{"formula": "Sr2PdIn2Sn4", "sg": "I4/mmm", "case": "neutral In antisite on the Sn site (In_Sn), 36-atom host supercell", "xc": "BEEF-vdW", "average DOS within approximately ±0.4 eV of the Fermi level [states/eV per atom]": 0.480}
{"formula": "Ca2AgSbS4", "sg": "P2/m", "xc": "HSE06", "cell length a [Å]": 6.832, "b [Å]": 4.000, "lattice parameter c [Å]": 6.939, "ρ [g/cm^3]": 4.066, "average distance from each atom to its closest neighbor [Å]": 2.783, "average distance from Sb to its 6 nearest neighbors [Å]": 2.765}
{"formula": "Ta3Nb4CN6", "sg": "I4mm", "xc": "PBEsol+DMFT", "largest persistent d-electron local moment in the paramagnet [μB]": 0.107, "maximum equal-time d-shell moment [μB]": 1.593}
{"formula": "MgZn2O3", "sg": "P-3m1", "case": "(11-20) facet, t_film = 6.0 Å", "xc": "r2SCAN", "EA [eV]": 3.95}
{"formula": "Sc2C3N6", "sg": "R-3c", "case": "Ga substituting for C, 1 in 12", "xc": "r2SCAN", "substitutional energy [eV]": 3.71}
{"formula": "CuSn4", "sg": "P4/nbm", "case": "(100) facet, t_film = 9.4 Å", "xc": "HSEsol+SOC", "WF [eV]": 4.42}
{"formula": "Sc4ZrN4", "sg": "I4/m", "case": "(101) facet, t_film = 11.4 Å", "xc": "PBEsol", "WF [eV]": 2.95}
{"formula": "NbRu3Ni2Al4", "sg": "Amm2", "xc": "optB86b-vdW", "remark": "doubtful: it includes the strain energy of another functional's geometry", "formation energy from the elements [eV/atom]": -0.60}
{"formula": "Hf4ZrSc3Al12", "sg": "P1", "xc": "PBEsol", "formation energy from the elements [eV/atom]": -0.43}
{"formula": "BaGa3Al4", "sg": "P4/mmm", "case": "Ca at the Ba position (Ca_Ba), 1 in every 4 substituted", "xc": "HSE06", "substitutional energy [eV]": 0.67}
{"formula": "MgHf3Pt2", "sg": "Pmc21", "xc": "OFR2", "average DOS within approximately ±0.4 eV of the Fermi level [states/eV per atom]": 0.631}
{"formula": "La2PTe", "sg": "Pmmn", "xc": "HSE06", "average DOS within approximately ±0.4 eV of the Fermi level [states/eV per atom]": 0.300, "VRH shear modulus G [GPa]": 37.49, "E_VRH [GPa]": 94.53, "highest zone-center phonon frequency of the computed cell [1/cm]": 263.6, "isotropic Poisson ratio (VRH)": 0.261, "longitudinal sound velocity vl (polycrystalline) [km s⁻¹]": 4.422}
{"formula": "WCrFeAl", "sg": "F-43m", "case": "(110) facet, t_film = 6.2 Å", "xc": "r2SCAN", "remark": "doubtful", "WF [eV]": 4.82}
{"formula": "Li2TlAsSe3S", "sg": "Cm", "xc": "HSE06", "volume per atom [Å³ per atom]": 25.1}
{"formula": "AgCu2GaS4", "sg": "Pmn21", "case": "(110) facet, t_film = 9.7 Å", "xc": "GAM", "remark": "doubtful: it includes the strain energy of another functional's geometry", "E_surf [J/m^2]": 0.23}
{"formula": "ZnCo2O4", "sg": "I41/amd", "case": "Ni at the Co position (Ni_Co), 1 in every 8 substituted", "xc": "PBEsol+SOC", "total magnetization of the cell [μB]": 0.999, "largest local magnetic moment (spin contribution) [μB]": 0.807, "maximum absolute local orbital moment [μB]": 0.066}
{"formula": "NbPtCu", "case": "(11-20)-oriented slab, thickness: approx. 9 Å", "xc": "r2SCAN", "average DOS within approximately ±0.2 eV of the Fermi level [states/eV per atom]": 0.823}
{"formula": "BaCo2Ge2", "sg": "I4/mmm", "case": "(100) facet, t_film = 9.9 Å", "xc": "SevenNet-0 (machine-learned potential)", "E_surf [J/m^2]": 0.83}
{"formula": "GaAl5N3P3", "sg": "P3m1", "case": "Sn substituting for P (next to 4 Al), 1 in 12", "xc": "r2SCAN", "remark": "doubtful", "total magnetization of the cell [μB]": 0.226, "largest local magnetic moment (spin contribution) [μB]": 0.008}
{"formula": "MnIn2SnO6", "sg": "R-3", "case": "neutral In vacancy, 30-atom cell", "xc": "r2SCAN+rVV10", "remark": "not the ground state", "average DOS within approximately ±0.4 eV of the Fermi level [states/eV per atom]": 0.029, "spin polarization P close to the Fermi level [%]": 99.48, "total magnetization of the cell [μB]": 12, "largest local magnetic moment (spin contribution) [μB]": 4.471}
{"formula": "orthorhombic antiperovskite Ba3GeO", "case": "(100) facet, t_film = 7.5 Å", "xc": "MACE-MPA-0 (machine-learned potential)", "E_surf [J/m^2]": 0.30}
{"formula": "CdTe", "sg": "Pbca", "case": "(001) facet, t_film = 8.0 Å", "xc": "PBEsol", "E_surf [J/m^2]": 0.26}
{"formula": "Zr2TaNbN4", "sg": "P3m1", "case": "neutral B in an interstitial position (B_i), 32-atom supercell, elemental reference states", "xc": "r2SCAN", "ΔEf [eV]": 4.16}
{"formula": "CsRb3Au4", "sg": "R-3m", "xc": "HSE06", "theoretical band gap Eg [eV]": 0.72}
{"formula": "TiAl2", "sg": "P63/mmc", "case": "(10-10) facet, t_film = 13.2 Å", "xc": "BEEF-vdW", "average DOS within approximately ±0.2 eV of the Fermi level [states/eV per atom]": 0.643}
{"formula": "Ti8CoNi3", "sg": "C2/m", "xc": "MACE-MPA-0 (machine-learned potential)", "formation energy from the elements [eV/atom]": -0.29}
{"formula": "double perovskite La2ZnRhO6", "xc": "HSE06", "net spin moment [μB/atom]": 0.10}
{"formula": "Ca2Au2Mg3ZnGa2", "sg": "C2", "xc": "r2SCAN", "Debye characteristic temperature from elastic data [K]": 283.8}
{"formula": "Sr2PdGa3", "sg": "P-6m2", "xc": "HSE06", "average DOS within approximately ±0.2 eV of the Fermi level [states/eV per atom]": 0.488}
{"formula": "BaBi3", "sg": "Pm-3m", "case": "(311) facet, t_film = 6.1 Å", "xc": "PBEsol", "WF [eV]": 3.30}
{"formula": "Ac2SH4", "sg": "R-3m", "case": "P at the S position (P_S), 1 in every 7 substituted", "xc": "r2SCAN+D3(BJ)", "total magnetization of the cell [μB]": 1, "largest local magnetic moment (spin contribution) [μB]": 0.589}
{"formula": "La3Cu2Zn", "sg": "P4/mmm", "case": "(110) facet, t_film = 7.7 Å", "xc": "PBEsol", "E_surf [J/m^2]": 0.92}